- amorphous InGaZnO4, Zn atom (bonded to 5 O; to 4 O without the defect; 2.69 Å from the defect) at interstitial H (charge -1; as a hydroxyl; nearest metals Zn at 2.3 Å, Ga at 2.4 Å, Zn at 2.6 Å, Ga at 2.7 Å and Zn at 2.7 Å): LAK on r2SCAN geometries (remark: such values missed their lab check; a learned potential made the glass; the structure isn't a minimum in HSE06; it may ionize in a larger cell; metals trap two of the electrons, and in HSE06 such forms are almost never as stable as charge +1; includes a lasting rearrangement of the glass; the sign means little, as η is near 1) quadrupole coupling C_Q of ⁶⁷Zn -16.4 MHz
- amorphous In-Ga-Zn oxide (In:Ga:Zn = 1:1:4), Zn atom (bonded to 4 O; 2.79 Å from the defect) at an O vacancy (charge +2; the missing O was bonded to 4 Zn; nearest metals Zn at 2.0 Å, Zn at 2.1 Å, Zn at 2.2 Å, Zn at 2.8 Å and Zn at 3.3 Å): r2SCAN (remark: such values missed their lab check; a learned potential made the glass) quadrupole coupling C_Q of ⁶⁷Zn 17.3 MHz, field-gradient asymmetry η 0.89
- amorphous In-Ga-Zn-O (In:Ga:Zn = 2:1:3), Zn atom (neighbours O at 1.93, 1.99, 2.14 and 2.36 Å; H at 1.77 Å; nearest metal Zn at 2.88 Å; 1.77 Å from the defect) at an O vacancy holding one H (charge +1; as H on metal; the missing O was bonded to 2 In and 1 Zn; nearest metals Zn at 1.8 Å, In at 2.0 Å, In at 2.3 Å, In at 3.3 Å and Zn at 3.5 Å): r2SCAN (remark: such values missed their lab check; a learned potential made the glass) quadrupole coupling C_Q of ⁶⁷Zn -19.4 MHz, field-gradient asymmetry η 0.59
- amorphous In-Ga-Zn oxide (In:Ga:Zn = 1:3:6), Zn atom (bonded to 4 O; to 5 O without the defect; 3.99 Å from the defect) at interstitial H (charge -1; as a hydroxyl; nearest metals Ga at 2.3 Å, Zn at 2.4 Å, Zn at 2.7 Å, Zn at 2.8 Å and In at 3.0 Å): r2SCAN (remark: such values missed their lab check; a learned potential made the glass; metals trap two of the electrons, and in HSE06 such forms are almost never as stable as charge +1) quadrupole coupling C_Q of ⁶⁷Zn -18.1 MHz, field-gradient asymmetry η 0.58
- amorphous In-Ga-Zn-O (In:Ga:Zn = 5:1:3), Zn atom (bonded to 4 O; to 5 O without the defect; 3.89 Å from the defect) at an O vacancy holding two H (charge +2; as one H on metal and a hydroxyl; the missing O was bonded to 2 In and 1 Zn; nearest metals In at 2.0 Å, In at 2.1 Å, Zn at 2.3 Å, In at 3.2 Å and Zn at 3.3 Å): r2SCAN (remark: such values missed their lab check; a learned potential made the glass; the sign means little, as η is near 1) quadrupole coupling C_Q of ⁶⁷Zn 20.0 MHz, field-gradient asymmetry η 0.91
- amorphous InZnO_x (In/Zn = 1/5), Zn atom (bonded to 4 O; 2.93 Å from the defect) at an O vacancy holding two H (charge 0; as two H on metals; the missing O was bonded to 1 In and 3 Zn; nearest metals Zn at 2.0 Å, Zn at 2.1 Å, In at 2.4 Å, Zn at 2.6 Å and Zn at 2.6 Å): HSE06 on r2SCAN geometries (remark: such values missed their lab check; a learned potential made the glass) quadrupole coupling C_Q of ⁶⁷Zn 16.9 MHz
- amorphous GaZnO_x (Ga/Zn = 1/5), Zn atom (bonded to 4 O at 1.95 to 2.10 Å), undefected host, quenched structure no. 1: HSE06 on r2SCAN geometries (remark: such values missed their lab check; a learned potential made the glass) quadrupole coupling C_Q of ⁶⁷Zn 18.2 MHz
- amorphous In-Ga-Zn-O (In:Ga:Zn = 1:1:2), Zn atom (bonded to 4 O at 1.95 to 2.08 Å), undefected host, quenched structure no. 6: r2SCAN with semicore states (remark: such values missed their lab check; a learned potential made the glass) quadrupole coupling C_Q of ⁶⁷Zn 18.2 MHz